Simulation summary

Task: estimate the r²SCAN+rVV10 result for I-42d MgSiAs2(110) on I-42d MgGeAs2(110) (remark: not checked against measurements).
Answer: valence band step from the substrate to the film -0.20 eV and conduction band step from the substrate to the film 0.03 eV

Q: What does r²SCAN+rVV10 give for the calcium fluoride (110) (fluorite type)–zirconium(0001) interface (remark: this method failed a lab check: a work of adhesion's change between two substrates)?
A: The ideal work of separation (W_sep) is 0.97 J m-2, the W_ad (capped at 2γ_metal) is 0.97 J m-2 and the wetting angle θ is 120 °.

Task: estimate the DFT (r2SCAN) result for AlGaN2(000-1) contacted by CaGe.
Answer: interface energy 1.27 J m-2

Task: estimate the r²SCAN with HSE06 band edges result for the interface between crystalline Ir3Hf and alumina (remark: a learned potential made the glass; doubtful).
Answer: hole barrier height 3.835 eV

Q: What does r²SCAN+rVV10 with HSE06 band edges give for I41/a SrMoO4(101) on P-3m1 Ag2BaS2(10-11)?
A: The valence band step from the substrate to the film is -2.76 eV and the conduction band step from the substrate to the film is 0.43 eV.

Q: What does r²SCAN+rVV10 with HSE06 band edges give for a MoSSe/PtSSe van der Waals heterostructure?
A: The conduction band step from the bottom layer to the top layer is 0.215 eV.

Task: estimate the hybrid DFT (HSE06) result for β-Si3N4/Si(111) interface with S substituted for Si (1.95×10¹⁴ cm⁻²) (remark: another sort of site lies lower; a lone dopant may differ; an idealized interface; this method failed its lab check).
Answer: energy difference ΔE for Si-site substitution in bulk-like Si, measured from the main interface site 0.91 eV, energy at the substitutional site in the third Si atomic layer relative to the main interface site 0.02 eV, E_rel (substitutional, Si atomic layer 2, main interface site = 0) 0.00 eV, site preference energy for N substitution in the interface, measured from the main interface site -0.71 eV and energy cost of moving the impurity from the main interface site to a substitutional Si site in the bulk of β-Si3N4 7.77 eV

Q: What does r²SCAN+rVV10 with HSE06 band edges give for a hexagonal beryllium oxide (10-10)/rhombohedral cesium dichloroiodide (12-32) heterostructure?
A: The valence band step from the substrate to the film is -1.51 eV and the conduction band step from the substrate to the film is 4.88 eV.

Task: estimate the r²SCAN+rVV10 result for P63/mmc Hf2S(0001) on Fddd TiSi2(111).
Answer: separation work 3.67 J m-2, minimum interfacial distance 2.57 Å and contact potential difference Φ(film) − Φ(substrate) -0.05 eV

Q: What does r²SCAN+rVV10 with HSE06 band edges give for Fddd Ag2SeO4(001) on R3m InSe(0001)?
A: The valence band step from the substrate to the film is -0.65 eV and the conduction band step from the substrate to the film is 0.26 eV.

Q: What does r²SCAN+rVV10 give for tetragonal copper zinc germanium selenide (001) covered by trigonal dititanium oxide (01-11)?
A: The minimum interfacial distance is 2.42 Å and the interface dipole (ID) is -1.16 eV.

Task: estimate the r²SCAN+rVV10 with HSE06 band edges result for indium monoselenide (0001) (P-6m2) contacted by fcc rhodium(111) (remark: this method failed a lab check: a barrier's change between two metals on one substrate).
Answer: electron barrier height 0.08 eV and hole barrier height 1.02 eV

Task: estimate the r²SCAN+rVV10 result for the strontium molybdate (112) (scheelite type)–gold(001) interface (remark: this method failed a lab check: a work of adhesion's change between two substrates).
Answer: ideal work of separation (W_sep) 0.61 J m-2, W_ad (capped at 2γ_metal) 0.61 J m-2 and wetting angle θ 124 °

Q: What does r²SCAN+rVV10 give for Ag(111) on Sr-ended SrVO3(001) (cubic perovskite structure)?
A: The ideal work of separation (W_sep) is 0.90 J m-2, the W_ad (capped at 2γ_metal) is 0.90 J m-2 and the wetting angle θ is 106 °.

Q: What does r²SCAN+rVV10 with HSE06 band edges give for the potassium chloride (001) (rock salt type)–tantalum(110) interface?
A: The electron barrier height is 1.77 eV.

Q: What does r²SCAN+rVV10 with HSE06 band edges give for a tetragonal strontium molybdate (112)/silica(110) (I-42d) heterostructure?
A: The valence band step from the substrate to the film is 0.71 eV and the conduction band step from the substrate to the film is -1.94 eV.